hydroxylated α-Al2O3(1-102) surface with 4.1 terminal and 4.1 bridging OH groups per nm², surface Al atom (bonded to 5 O, and to C of the adsorbate; 1.6 Å below the adsorbate-free surface's top heavy atom) beside reacted AlMe3 (split into C2H6Al (on Al and O) and CH3 (on Al)), at a coverage of 0.82/nm² by r2SCAN+rVV10 (remark: other products may be lower) -> Al-O bond length (min) 1.79 angstrom, maximum Al–O bond length 1.99 angstrom, d(Al–C_ads) 2.26 angstrom